Computed values

Q: What does HSE06 on r2SCAN+rVV10 geometries give for a free-standing (011) slab of polar orthorhombic (Pca21) ZrO2 with 8 cation layers (c as the polar axis, biaxial strain of -1.5%, OH⁻/H⁺ adsorbed on the positive/negative polar surfaces, 1 each per 37 Å²) (remark: not checked against measurements; sensitive to the arrangement of H; the k-mesh can miss a band edge)?
A: The ionisation energy (polarization's positive face) is 7.64 eV, the ionisation energy (polarization's negative face) is 6.59 eV, the electron affinity (polarization's positive face) is 2.66 eV, the electron affinity (polarization's negative face) is 1.61 eV and the theoretical band gap (counting any surface states) is 5.0 eV.

Task: estimate the r2SCAN+rVV10 result for a free-standing (010) film of 6 cation layers cut from antipolar orthorhombic (Pbca) HfO2 (indexed on a 10.0 × 5.2 × 5.0 Å cell, at +1.5% biaxial strain, bare) (remark: the same calculation in HSE06 missed its lab check; the k-mesh can miss a band edge).
Answer: ionisation energy (from the bulk band edge, mean of both faces) 8.56 eV